{"formula": "the gas-phase dissociative electron attachment e⁻ + S(OH)(OiPr) → S(OiPr) + OH⁻", "xc": "B2GP-PLYP-D3(BJ)//ωB97X-D3(BJ)", "remark": "not checked against measurements", "thermochemical threshold Eth(0 K) [eV]": 1.24}
{"formula": "gas-phase dissociation TeH(vinyl) → Te(vinyl) + H", "xc": "CCSD(T)//ωB97X-D3(BJ)", "remark": "not checked against measurements", "bond cleavage energy at 0 K [eV]": 2.66}
{"formula": "H/Si(110) surface, H-covered everywhere but the reaction site", "case": "reaction SnCl2(g) → SnCl2* (addition to dangling bonds; the Sn atom bridges the two sites) at two bonded surface atoms (bare Si and bare Si), surface supercell of 1.25 nm²", "xc": "RPBE//r²SCAN+rVV10", "remark": "not checked against measurements", "reaction energy relative to the separated reactants [eV]": -0.39}
{"formula": "elementary step CCHCHCHCCHO* + * → CCCHCHCCHO* + H* on Mo(111)", "xc": "RPBE//rev-vdW-DF2", "transition-state energy relative to the adsorbed reactant [eV]": 0.30}
{"formula": "bare Cu(111) slab", "case": "F atom (bonded to 2 Cu of the surface; one of 3 alike) of reacted SF6 (split into F3S (with no bond to the surface) and 3 × F (on Cu)), coverage = 1.14/nm2", "xc": "RPBE ΔSCF on r²SCAN+rVV10 geometries", "remark": "not checked against measurements; other products may be lower", "F 1s core-level shift (CLS) from F bound to S in gas-phase SF6 after conversion to the vacuum scale by adding the adsorbate-free surface's work function [eV]": -6.81}
{"formula": "cubic tantalum metal", "sg": "Im-3m", "case": "sheared along [11-1] on (112), cell otherwise free to relax", "xc": "DFT-r2SCAN", "shear modulus G at small strain [GPa]": 57}
{"formula": "initially bare AlN(10-10), after adsorbing 2.2 Cl per nm²", "case": "reaction 1/2 Cl2(g) → Cl(surface), 0.93 nm² cell", "xc": "r²SCAN+rVV10", "remark": "not checked against measurements", "integral reaction energy at this coverage, averaged from zero coverage [eV]": -1.87}
{"formula": "gas-phase reaction P(nPr)3 → PH(nPr)2 + propene", "xc": "CCSD(T)//PBE0-D3(BJ)", "remark": "not checked against measurements", "ΔH_rxn at 298 K [kJ mol⁻¹]": 101.0}
{"formula": "gas-phase dissociation NsBu2⁻ → CH3CH2CHNCH(CH3)CH2CH3 + CH3⁻", "case": "parent molecule: di-sec-butylaminyl radical", "xc": "ωB97M-V//ωB97X-D3(BJ)", "remark": "not checked against measurements", "E_diss at 0 K [eV]": 1.59}
{"formula": "InGaZnO4 quenched into the amorphous state at 3 K ps⁻¹", "case": "Ga atom (bonded to 4 O; 2.80 Å from the defect) at interstitial H (charge -1; as H on metal; nearest metals Zn at 1.6 Å, Zn at 1.8 Å, Ga at 2.8 Å, Ga at 3.0 Å and In at 3.1 Å)", "xc": "DFT-r2SCAN", "remark": "such values missed their lab check; a learned potential made the glass; usually not the lowest form at this charge", "⁷¹Ga C_Q [MHz]": 26.9, "quadrupolar asymmetry parameter ηQ": 0.73}
{"formula": "Si4O5N2 with an amorphous structure", "case": "one Ar atom, deepest energy well in a single cell, centered 2.71 Å from the closest atom of the undisturbed matrix, with a closest contact of 2.85 Å between Ar and O", "xc": "rev-vdW-DF2 on r²SCAN+rVV10 geometries", "remark": "not checked against measurements; a learned potential made the glass", "E(host + dissolved gas) − E(host) − E(free gas) [eV]": 0.07}
{"formula": "aqueous [VO3Cl]²⁻", "case": "tetrahedral, singlet", "xc": "B3LYP-D4/C-PCM with no outer waters", "bond length d(V-Cl) [angstrom]": 2.311, "V–O bond length for the oxo ligand [angstrom]": 1.667}